First-principles data

Calculations on the reaction Al(HCOO)3* → Al vacancy + Al(HCOO)3(g) at a top Al atom (originally bonded to 5 F) on (11-20) face of alpha-AlF3 (1.39 nm² surface cell) with rev-vdW-DF2//r2SCAN+rVV10 (remark: not checked against measurements; a state may be metastable) yield a desorption energy of the etch product of 5.30 eV.

With r2SCAN+rVV10, we obtain for the reaction Hf(acac)3* + F* → Hf vacancy + HfF(acac)3(g) at a top Hf atom (originally bonded to 6 F; already out on the surface, 6.3 Å from its lattice site) on fluorinated monoclinic HfO2(-111), with 18.3 F per nm² (in a rebuilt form of the surface, 1.31 nm² cell) (remark: not checked against measurements; crowded by its periodic images; the surface has many rebuilt forms, and lower ones may exist; the surface is metastable, as it has a lower form) a desorption energy of the etch product of 4.17 eV.

Calculations on the reaction Cu(PMe3)2* + Cl* → Cu vacancy + CuCl(PMe3)2(g) at a top Cu atom (originally bonded to 3 Cl) on CuCl(110) (1.60 nm² cell) with RPBE//r2SCAN+rVV10 (remark: not checked against measurements; a state may be metastable; the whole slab distorted, so it may not be the real surface) yield a desorption energy of the etch product of -0.11 eV.

Calculations on the reaction Sc(dmae)* + 2 F* → Sc vacancy + ScF2(dmae)(g) (dmae = 2-dimethylaminoethoxide) at a top Sc atom (originally bonded to 5 F) on 5-fold site on the ScF3(100) surface (1.62 nm² surface cell) with RPBE//r2SCAN+rVV10 (remark: not checked against measurements; includes a rearrangement of the surface; the vacancy's form may be peculiar to r2SCAN+rVV10) yield a desorption energy of the etch product of 4.06 eV.

Calculations on the reaction Zr(NMe3)* + 4 F* → ZrF4(NMe3)(g) at the added Zr atom (originally bonded to 6 F) on β-ZrF4(100) with one extra ZrF4 unit (1.54 nm² surface cell) with ωB97M-V//r2SCAN+rVV10 (remark: not checked against measurements) yield a desorption energy of the etch product of 2.37 eV.

With RPBE//r2SCAN+rVV10, we obtain for the reaction Hf(C2H5)* + 3 F* → Hf vacancy + HfF3(C2H5)(g) at a top Hf atom (originally bonded to 6 F) on (-111) HfF4 (1.78 nm² surface cell) (remark: not checked against measurements) a desorption energy of the etch product of 0.71 eV.

Calculations on the reaction Co(OH)2* → Co vacancy + Co(OH)2(g) at a top Co atom (originally bonded to 5 Cl) on CoCl2(10-14) (1.49 nm² cell) with ωB97M-V//r2SCAN+rVV10 (remark: not checked against measurements; a structure isn't fully relaxed) yield a desorption energy of the etch product of 4.08 eV.

With RPBE//r2SCAN+rVV10, we obtain for the reaction Mg(OiPr)2* → Mg vacancy + Mg(OiPr)2(g) at a top Mg atom (originally bonded to 5 F) on (110) MgF2 (1.58 nm² surface cell) (remark: not checked against measurements; a state may be metastable) a desorption energy of the etch product of 2.78 eV.

With HSE06-D3(BJ)//r2SCAN+rVV10, we obtain for the reaction Mn(THF)* + 2 Cl* → Mn vacancy + MnCl2(THF)(g) at a top Mn atom (originally bonded to 5 Cl) on (10-14) MnCl2 (1.58 nm² surface cell) (remark: not checked against measurements) a desorption energy of the etch product of 3.01 eV.

Calculations on the reaction GaCl3(NMe3)2* + 3 H* (on O) → Ga vacancy holding 3 H + GaCl3(NMe3)2(g) at a top Ga atom (originally bonded to 3 O) on clean β-Ga2O3(010) surface (1.37 nm² surface cell) with HSE06-D3(BJ)//r2SCAN+rVV10 (remark: not checked against measurements; a state may be metastable; the surface is metastable, as it has a lower form) yield a desorption energy of the etch product of 2.49 eV.

Calculations on the reaction Ti(tfac)4* + 4 H* (on O) → Ti vacancy holding 4 H + Ti(tfac)4(g) (tfac = trifluoroacetylacetonate) at a top Ti atom (originally bonded to 5 O) on clean anatase TiO2(101) (1.55 nm² surface cell) with HSE06-D3(BJ)//r2SCAN+rVV10 (remark: not checked against measurements; a state may be metastable; crowded by its periodic images) yield a desorption energy of the etch product of 3.66 eV.

Calculations on the reaction Sn(dmae)3* + F* → Sn vacancy + SnF(dmae)3(g) (dmae = 2-dimethylaminoethoxide) at a top Sn atom (originally bonded to 5 O and 1 F) on fluorinated rutile SnO2(110) (9.3 F/nm²) (1.29 nm² surface cell) with rev-vdW-DF2//r2SCAN+rVV10 (remark: not checked against measurements; a state may be metastable; crowded by its periodic images; sensitive to the slab's thickness) yield a desorption energy of the etch product of 3.41 eV.

With RPBE//r2SCAN+rVV10, we obtain for the reaction MgCl2(THF)* + 2 H* (on O) → Mg vacancy holding 2 H + MgCl2(THF)(g) at a top Mg atom (originally bonded to 5 O) on bare MgO(100) (1.41 nm² cell) (remark: not checked against measurements; a state may be metastable) a desorption energy of the etch product of 1.28 eV.

Calculations on the reaction Ga(TMEDA)* + 3 F* → GaF3(TMEDA)(g) (TMEDA = tetramethylethylenediamine) at the added Ga atom (originally bonded to 6 F) on GaF3(01-12) with one added GaF3 unit (2.01 nm² cell) with HSE06-D3(BJ)//r2SCAN+rVV10 (remark: not checked against measurements) yield a desorption energy of the etch product of 3.48 eV.

Calculations on the reaction Li(OH)* → Li vacancy + Li(OH)(g) at a top Li atom (originally bonded to 5 F) on (100) LiF (1.18 nm² surface cell) with RPBE//r2SCAN+rVV10 (remark: not checked against measurements) yield a desorption energy of the etch product of 2.95 eV.

With r2SCAN+rVV10, we obtain for the reaction Pd(acac)2* → Pd vacancy + Pd(acac)2(g) at a top Pd atom (originally bonded to 4 Cl) on α-PdCl2(110) (1.55 nm² cell) (remark: not checked against measurements; a state may be metastable) a desorption energy of the etch product of 2.59 eV.

Calculations on the reaction CuCl(PMe3)2* + H* (on O) → Cu vacancy holding 1 H + CuCl(PMe3)2(g) at a top Cu atom (originally bonded to 1 O) on pristine Cu2O(111) surface (1.24 nm² surface cell) with r2SCAN+rVV10 (remark: not checked against measurements; a state may be metastable; its electronic state is in doubt) yield a desorption energy of the etch product of 3.25 eV.

Calculations on the reaction Zr(OCH3)3* + F* → ZrF(OCH3)3(g) at the added Zr atom (originally bonded to 6 F) on β-ZrF4(100) with one extra ZrF4 unit (1.54 nm² surface cell) with r2SCAN+rVV10 (remark: not checked against measurements) yield a desorption energy of the etch product of 3.14 eV.

Calculations on the reaction SnH3* + F* → Sn vacancy + SnH3F(g) at a top Sn atom (originally bonded to 6 F) on SnF4(001) (1.65 nm² cell) with rev-vdW-DF2//r2SCAN+rVV10 (remark: not checked against measurements; a state may be metastable) yield a desorption energy of the etch product of 2.84 eV.

With RPBE//r2SCAN+rVV10, we obtain for the reaction Hf(tfac)3* + Cl* → Hf vacancy + HfCl(tfac)3(g) (tfac = trifluoroacetylacetonate) at a top Hf atom (originally bonded to 4 O and 3 Cl) on chlorinated monoclinic HfO2(-111), with 9.2 Cl per nm² (1.31 nm² cell) (remark: not checked against measurements; crowded by its periodic images; includes the strain of a crowded layer; may include a rearrangement of the surface) a desorption energy of the etch product of -2.86 eV.

Calculations on the reaction La(C2H5)2* + Cl* → La vacancy + LaCl(C2H5)2(g) at a top La atom (originally bonded to 8 Cl) on (10-10) LaCl3 (1.96 nm² surface cell) with r2SCAN+rVV10 (remark: not checked against measurements) yield a desorption energy of the etch product of 4.47 eV.